Simulation summary

Within PBEsol (partly with r²SCAN force constants) + T-matrix and Boltzmann transport, a molybdenum-for-silicon substitution (Mo_Si) in 4H-SiC (4H polytype, quasi-cubic Si site, charge q = 0, spin moment 2 μ_B, defect density 1 × 10²⁰ cm⁻³) (remark: the same calculation in r2SCAN missed its lab check; leaves out scattering by the defect's spin or reorientation; from a small supercell, whose images affect the defect strongly) is found to have an average phonon-defect relaxation rate 1/τ at 2 THz, force-constant change only of 0.29 ns⁻¹, an average phonon-defect relaxation rate 1/τ at 3 THz, force-constant change only of 1.9 ns⁻¹, an average phonon-defect relaxation rate 1/τ at 4 THz, force-constant change only of 12 ns⁻¹, an average phonon-defect relaxation rate 1/τ at 6 THz, force-constant change only of 94 ns⁻¹, an average phonon-defect relaxation rate 1/τ at 8 THz, force-constant change only of 99 ns⁻¹ and an average phonon-defect relaxation rate 1/τ at 12 THz, force-constant change only of 53 ns⁻¹.